formula	symmetry	method	E_above_hull [meV atom⁻¹]	cohesive energy E<sub>c</sub> [eV atom⁻¹]	crystallographic density D<sub>x</sub> [g/cm³]	SOC-corrected formation energy [eV atom⁻¹]
trigonal K<sub>3</sub>IBr<sub>2</sub>	P-3m1	r2SCAN+rVV10	5	3.08	2.98	-1.872